## SiO₂(101) (α-cristobalite, 4.9 single silanols/nm²), loss peak (mostly the O-H stretch of weakly hydrogen-bonded OH bonded to Si) in the infrared difference spectrum (after less before, reacting groups only, field normal to the surface, 20 cm-1 line width) of the step O-SiH3* + H2O → O-SiH2(OH)* + H2 (earlier: SiH3(NiPr2) binds at O-H and loses NiPr2 as HNiPr2), 1.6 nm² surface cell
r2SCAN+rVV10 results
remark: such values missed their lab check in r2SCAN+rVV10; the product may have lower forms
harmonic vibrational frequency: 3764 cm^-1